Computed values

Within transition-state theory on HSE06-D3(BJ)//r2SCAN+rVV10 with a ωB97M-V cluster correction, the etch step (*Ge)2(*GeH)GeH + HF(g) + NH3(g) → (*Ge)2(*GeH)GeF + H2(g) + NH3(g) (HF replacing H, with NH3 as the proton's relay) on Ge(100)-(2×1), with one H on each dimer atom (1.28 nm² cell) (remark: r2SCAN+rVV10 missed its lab check on barriers) is found to have a log10 of the rate constant in s⁻¹ for passage from the adsorbed state through the TS at 25 °C of -11.2, a log10 of the rate constant in s⁻¹ for passage from the adsorbed state through the TS at 250 °C of -0.9 and a log10 of the rate constant in s⁻¹ for passage from the adsorbed state through the TS at 600 °C of 4.6.
a two-atom system of uncharged Cl and Os in free space (lowest of the calculated electronic states) was studied in scalar-relativistic r2SCAN, where its HOMO eigenvalue at an interatomic distance of 0.3 Å equals -5.75 eV, its HOMO eigenvalue at an interatomic distance of 0.35 Å equals -5.53 eV, its HOMO eigenvalue at an interatomic distance of 0.4 Å equals -5.31 eV, its HOMO eigenvalue at an interatomic distance of 0.45 Å equals -5.36 eV, its HOMO eigenvalue at an interatomic distance of 0.5 Å equals -5.59 eV and its HOMO eigenvalue at an interatomic distance of 0.6 Å equals -5.82 eV.
A C atom (bonded to 3 H and C) of intact adsorbed EtSH on clean InP(110) (adsorbed at a surface density of 0.68 × 10¹⁴ per cm²) was studied in r2SCAN on r2SCAN+rVV10 geometries, where its atoms-in-molecules (AIM) charge on C in the ground state equals 0.01 e, its C Bader charge (core-hole state, incl. hole charge) equals -1.12 e and its gain in QTAIM electron population of the adsorbate due to the core hole (exaggerates the charge transfer) equals 0.16.
An In atom (bonded to 6 O; to 5 O without the defect; 3.64 Å from the defect) at an O vacancy holding one H (charge -1; as H on metal; the missing O was bonded to 3 In; nearest metals Ga at 1.6 Å, In at 2.1 Å, In at 2.1 Å, In at 2.2 Å and In at 3.9 Å) in amorphous In-Ga-Zn oxide (In:Ga:Zn = 10:1:1) was studied in LAK on r2SCAN geometries (remark: such values missed their lab check, which had only other elements; a learned potential made the glass; it may ionize in a larger cell; metals trap two of the electrons, and in HSE06 such forms are almost never as stable as charge +1), where its QCC C_Q for In-115 equals -152 MHz.
Within r2SCAN on rescaled PBEsol geometries, a free-standing 0.2 nm thick (0001) film of Co (P63/mmc) (1 atomic layer, 300 K, current along [11-20]) (remark: not checked against measurements) is found to have a ballistic conductance divided by width (Gb/W) of 6.24 G₀/nm, a Sharvin conductance per unit cross section GSh/A of 2.42 ×10¹⁵ S/m², a ballistic conductance per unit area normalised by its bulk value of 2.28, a CRTA conductivity divided by the bulk value at identical τ of 2.42 and a ratio of majority-spin to total ballistic conductance of 29 %.
Within HSE06 on r2SCAN geometries, an O atom (neighbours Ga at 1.85 Å (which has 5 O), Ga at 1.93 Å (6 O), In at 2.31 Å (5 O); 2.59 Å from the defect) at interstitial H (charge -1; as H on metal; nearest metals In at 1.9 Å, In at 2.0 Å, Zn at 2.8 Å, In at 2.9 Å and Ga at 3.2 Å) in amorphous indium gallium zinc oxide with an atomic ratio of In:Ga:Zn = 1:4:1 (remark: such values missed their lab check; a learned potential made the glass; usually not the lowest form at this charge) is found to have a C_Q(¹⁷O) of -4.93 MHz and an asymmetry ηQ of the quadrupole coupling tensor of 0.70.
Within DFT-PBEsol, the band of the bend of OH bonded to two Hf (mixed with the Hf-O stretch of OH bonded to two Hf; the 4th highest in wavenumber of 5 such; one mode per cell) at the reacting site before the step O-H* + O-HfCl3* → (O)2HfCl2* + HCl (earlier: HfCl4 binds at O-H and loses Cl as HCl) on hydroxylated (-111) surface of monoclinic HfO2 with 2.3 terminal OH/nm² and 2.3 bridging OH/nm² (in-plane cell area of 1.3 nm²) (remark: such values missed their lab check in r2SCAN+rVV10; less sure, as it couples to atoms that were held) is found to have a ν̃_harm of 597 cm-1.
Within PBEsol on r2SCAN+rVV10 geometries, perovskite SrTiO3 with 1 Mg substituting for Ti and 1 O vacancy per 4 formula units (lowest-energy configuration found, zero stress, space group Pm, pseudocubic axes with a ≤ b ≤ c) (remark: this method missed its lab check) is found to have an ion-clamped dielectric constant in the a direction of 5.12, a clamped-ion permittivity along the b axis of 5.08 and an ε∞ (E ∥ c) of 5.03.
Within PBE0-D3(BJ)//ωB97X-D3(BJ), the gas-phase dissociative electron attachment e⁻ + TaF3Cl2 → TaF2Cl2⁻ + F (remark: not checked against measurements) is found to have a 0 K thermochemical threshold energy of 3.80 eV.
Within transition-state theory on rev-vdW-DF2//r2SCAN+rVV10, the reaction [C4H9O3P]H* + Hf(NMe2)4 → [C4H9O3P]Hf(NMe2)3* + HNMe2 (Hf(NMe2)4 = tetrakis(dimethylamido)hafnium) at a full inhibitor layer of butylphosphonic acid (bound by BuPO3H2 → PC4H10O3* + ½ H2; 5.6 per nm²), less one molecule per cell, on bare TiN(100) (1.78 nm² cell, gas at 10 Pa) (remark: not checked against measurements; an unconfirmed saddle; with estimated vibrations) is found to have a log10(r_net / s⁻¹) per site at 150 °C, competing reactions neglected of -25.1, a log10(r_net / s⁻¹) per site at 250 °C, competing reactions neglected of -21.7 and a log10(r_net / s⁻¹) per site at 350 °C, competing reactions neglected of -19.4.
the gas-phase reaction Ga(nPr)3 → GaH(nPr)2 + propene was studied in PBE0-D3(BJ) (remark: the same calculation in ωB97M-V missed its lab check), where its enthalpy of activation, ΔH‡, at T = 298 K for one step equals 130.7 kJ/mol and its one-step entropy change on activation at 298 K and 1 bar equals 2 J/(mol K).
rutile-type TiO2 with 2 substitutional Ga on the Ti sublattice and 1 vacancy on the O sublattice per 8-formula-unit cell (fully strained (110) epilayer on SnO2, lowest-energy configuration sampled, SG P1, axes as in ideal rutile, a ≤ b) was studied in r2SCAN+rVV10 (remark: not checked against measurements; for one orientation of the dopants), where its lattice constant a equals 4.543 Å, its cell parameter along the b axis equals 4.584 Å, its lattice constant c equals 3.201 Å, its cell volume divided by the number of formula units equals 33.29 Å3 and its maximum deviation from 90° of the angles between lattice vectors equals 2.8 °.
Within DFT-r2SCAN, an O atom (bonded to 1 In, 1 Ga and 1 Zn; 3.20 Å from the defect) at interstitial H (charge -1; as a hydroxyl; nearest metals Ga at 2.4 Å, Ga at 2.4 Å, In at 2.6 Å, In at 2.6 Å and Ga at 3.0 Å) in amorphous indium gallium zinc oxide with an atomic ratio of In:Ga:Zn = 1:3:2 (remark: not checked against measurements; a learned potential made the glass; it may ionize in a larger cell; metals trap two of the electrons, and in HSE06 such forms are almost never as stable as charge +1; without the cell's charged background, about 0.2 eV higher per unit of positive charge; with the core hole its sign may differ) is found to have an O 1s binding energy shift in the initial-state approximation, relative to the O mean in the pristine film of 0.03 eV and a defect-induced initial-state shift in the O 1s binding energy of the same atom of -0.05 eV.
PO* + * → O* + P* on Al/Ni-terminated NiAl(110), with * a surface site was studied in harmonic transition-state theory on r2SCAN+rVV10//rev-vdW-DF2 (remark: the same calculation in rev-vdW-DF2 missed its lab check on barriers), where its log10(k1/s⁻¹), forward step, T = 200 °C equals 10.9, its log10(k1/s⁻¹), forward step, T = 300 °C equals 11.2, its log10(k1/s⁻¹), forward step, T = 400 °C equals 11.4 and its 300 °C reverse rate constant per site at unit coverages, log10(k/s⁻¹) equals 2.9.
an isolated pair of neutral B and V atoms (lowest electronic state found, relative to the separate atoms) was studied in scalar-relativistic PBE0 (remark: not checked against measurements), where its interaction potential at an internuclear distance of 0.35 Å equals 733.0 eV, its interaction potential at an internuclear distance of 0.4 Å equals 525.0 eV, its interaction potential at an internuclear distance of 0.45 Å equals 388.7 eV, its interaction potential at an internuclear distance of 0.5 Å equals 293.8 eV, its interaction potential at an internuclear distance of 0.6 Å equals 169.3 eV and its interaction potential at an internuclear distance of 0.7 Å equals 95.47 eV.
Within HSE06 ΔSCF on r2SCAN geometries, the N-Ta pair (N(O)–Ta(Sn)) in rutile SnO2 (charge 0, atom: N with 1 Ta at 1.89 Å and 2 Sn at 2.06 to 2.09 Å, part of the defect) (remark: such values missed their lab check) is found to have a N 1s core-level shift with respect to N_O in the -1 charge state of 0.94 eV.
Within DFT (LDA), a 5-layer stack of WSe2 in AbA BcB CaC AbA CaC stacking (stacking listed bottom to top, anions in uppercase) (remark: not checked against measurements) is found to have a VBM relative to the vacuum level above of -5.049 eV and an energy of the conduction band bottom with the top-side vacuum level set to zero of -4.107 eV.
Within rev-vdW-DF2, OSiO adsorbed on Si-terminated TaSi2(10-12) is found to have a minimum bond length from adsorbed-species oxygen to surface silicon of 1.75 Å, a minimum bond length from adsorbed-species oxygen to surface tantalum of 2.23 Å, a shortest bond from adsorbate Si to surface Si of 2.77 Å, a minimum bond length from adsorbed-species silicon to surface tantalum of 2.99 Å and a longest O–Si bond in the adsorbed species of 1.76 Å.
Within DFT-r2SCAN, wurtzite Ga0.75Sc0.25N with 25% Al on the cation sublattice (fully relaxed Ga24Sc12Al12N48 supercell, one special quasi-random structure) (remark: not checked against measurements) is found to have a static dielectric tensor component ε11 = ε22 at constant strain (3 ∥ c) of 9.98 and a static dielectric constant parallel to c at constant strain, ε∥^S of 12.41.
An O atom (neighbours Zn at 2.00 Å (which has 4 O), Zn at 2.02 Å (4 O), Zn at 2.08 Å (4 O), In at 2.15 Å (5 O); 2.62 Å from the defect) at interstitial H (charge -1; as H on metal; nearest metals Zn at 1.8 Å, In at 1.9 Å, Zn at 2.7 Å, Ga at 2.7 Å and In at 2.8 Å) in amorphous InGaZnO4 of low density (5.24 g/cm³) was studied in DFT-r2SCAN (remark: not checked against measurements; a learned potential made the glass; usually not the lowest form at this charge; includes a lasting rearrangement of the glass; without the cell's charged background, about 0.2 eV higher per unit of positive charge; with the core hole its sign may differ), where its O 1s binding energy shift in the initial-state approximation, relative to the O mean in the pristine film equals -0.41 eV and its defect-induced initial-state shift in the O 1s binding energy of the same atom equals -0.37 eV.
the conversion of H2O and Si(OH)(SiH3)3 to Si(OH)2(SiH3)2 and SiH4 in an aqueous medium (undissociated species, c = 1 mol/L, pure H2O as implicit solvent only) was studied in ωB97M-V/SMD//B3LYP-D4 (remark: checked against only a few measurements), where its Gibbs free energy of reaction at 25 °C equals -99.7 kJ/mol and its ΔrE (electronic) equals -84.3 kJ/mol.
the gas-phase dissociative ionization e⁻ + BBr3(OMe2) → BBr2(OMe2) + Br⁺ + 2 e⁻ was studied in r2SCAN-D4//ωB97X-D3(BJ) (remark: not checked against measurements), where its 0 K thermochemical threshold energy equals 15.71 eV.
Within HSE06 on r2SCAN+rVV10 geometries, titanium-doped HfO2, antipolar orthorhombic phase (Pbca), dopant concentration 25% of cation sites (fully relaxed Hf24Ti8O64 supercell, one special quasi-random structure) (remark: not checked against measurements) is found to have an energy relative to the polar orthorhombic Pca2_1 phase of -0.1 meV per formula unit.
A Hf atom occupying an Al lattice site (Hf(Al)) in monoclinic Al7BN8 (#8) (ordered alloy, Wyckoff position 4b, coordinated by 4 N at an average distance of 1.90 Å) was studied in DFT-HSE06, where its minimum Hf–N interatomic distance in charge state -3 equals 2.04 Å and its Hf dopant offset from the lattice site at q = -3 equals 0.16 Å.
Within rev-vdW-DF2, Ru(acac) adsorbed on Ru(10-15) (acac: acetylacetonate) is found to have a total net Bader charge summed over the adsorbate atoms of -0.66 e, a Δφ on adsorption at 1.35 nm² per adsorbate of -0.49 eV and a top harmonic vibrational frequency of the adsorbed species of 3067 cm-1.
The reaction N-H* + AlEt3 → N-AlEt2* + C2H6 (first ligand exchange) on AlN(10-10) surface with every top-layer Al capped by one NH2 and every top-layer N capped by one H (A = 0.93 nm² per surface cell) was studied in r2SCAN+rVV10, where its ZPE shift of the forward reaction barrier, from the adsorbed state equals -0.06 eV, its difference in zero-point energy between the transition state and the separated reactants equals -0.07 eV, its change in zero-point energy on adsorption, before reaction equals 0.00 eV and its ZPE contribution to the overall reaction energy, with reactants and products both at infinite separation equals 0.06 eV.
Si in an interstitial position (Si(i)) in h-BN (#194) (Δμi = 0 for all elements, relative to the elemental phases) was studied in r2SCAN+rVV10 with HSE06 band edges (remark: a lower state may be missing; not checked against measurements), where its formation energy (EF = Eg/2) equals 6.49 eV and its q minimizing the formation energy E_f(q) at EF = Eg/2 above the VBM equals 0.00 e.
Within DFT-r2SCAN, an O atom (bonded to 2 In, 1 Ga and 1 Zn at 1.84 to 2.47 Å) in amorphous indium gallium zinc oxide with an atomic ratio of In:Ga:Zn = 1:2:1 (pristine, quenched model 3) (remark: such values missed their lab check; a learned potential made the glass; the sign means little, as η is near 1) is found to have a C_Q(¹⁷O) of -2.87 MHz and an asymmetry ηQ of the quadrupole coupling tensor of 0.97.
Within r2SCAN+rVV10, the etch step (*Si)(*SiH)2SiH + H2O(g) → (*Si)(*SiH)2Si(OH) + H2(g) (H2O replacing H) on H-terminated Si(110) (one H per surface Si atom) (simulation cell of 1.25 nm²) is found to have a change in outward dipole moment per cell from the initial surface to the transition state of 0.08 e Å, a Hirshfeld partial charge on the reacting silicon in the transition state of 0.13 e, a Hirshfeld partial charge on the reacting oxygen in the transition state of -0.17 e and an outward surface dipole change per cell from before to after the step, with any gas-phase product removed of -0.06 e Å.
polar orthorhombic (Pca21) HfO2 with Ce on 6.25% of the cation sites ((001) epitaxial film, biaxial strain of +2%, alloy modelled by one Hf30Ce2O64 SQS, spatially uniform switching where the spacer layers turn polar and the polar layers turn into spacers) was studied in DFT-r2SCAN (remark: not checked against measurements), where its activation barrier for ferroelectric switching equals 11.4 meV per formula unit, its energy of the switched state referenced to the as-built state, dopants staying on the same sites equals 0.0 meV per formula unit and its Ps = ΔP/2 along the c axis equals 41.3 μC/cm2.
Within LAK on r2SCAN geometries, a Ga atom (neighbours O at 1.89, 1.95, 2.04 and 2.04 Å; H at 1.58 Å; nearest metal Ga at 2.89 Å; 1.58 Å from the defect) at interstitial H (charge -1; as H on metal; nearest metals Ga at 1.6 Å, In at 2.7 Å, Zn at 2.8 Å, In at 3.1 Å and Ga at 3.5 Å) in amorphous In-Ga-Zn oxide (In:Ga:Zn = 2:2:1) (remark: such values missed their lab check; a learned potential made the glass; usually not the lowest form at this charge; includes a lasting rearrangement of the glass) is found to have a C_Q (e²qQ/h) of ⁷¹Ga of -29.2 MHz and an asymmetry ηQ of the quadrupole coupling tensor of 0.15.
the Σ37 (743)[-111] symmetric tilt grain boundary in CsCl-type RuAl was studied in DFT-r2SCAN (remark: not checked against measurements; may depend on the cell's size), where its ideal work of separation equals 4.13 J/m2.